According to r²SCAN, HfCr7Zn23GeN32 (space group #8) has a shear modulus of elasticity of 68 GPa and a tensile modulus of 178 GPa.
According to HSE, Zr2Sc2CuRbF16 (space group #2) has a calculated minimum direct band gap of 4.03 eV, a calculated band gap with SOC of 4.00 eV, a D_calc of 4.21 g/cm³ and a formation energy with respect to competing phases of 56 meV/atom.
At the r²SCAN level, PaPd6Pb (space group P4/mmm) shows a bulk modulus of 150 GPa.
According to HSE, GaAg2LaSe4 (space group #23) has a mean atomic volume of 25 Å³/atom.
According to r²SCAN, Ni2Pd3 (space group C2/c) has a largest local moment of 1.07 μB, a saturation magnetization of 0.47 T, an abs((N_↑ − N_↓)/(N_↑ + N_↓)) at EF of 74 % and a min(E_non-FM) − EFM of 34 meV per magnetic atom.
According to r²SCAN, Pd3RuSc4 (space group #123) has a bulk modulus of 128 GPa.
At the r²SCAN level, Cu2IrRh(001) surface (space group #129) shows a surface energy of 1.8 J m-2.
According to r²SCAN, a neutral V(O) center in wolframite TaInO4 (space group #13) (O-rich regime) has an E_form of 5.1 eV.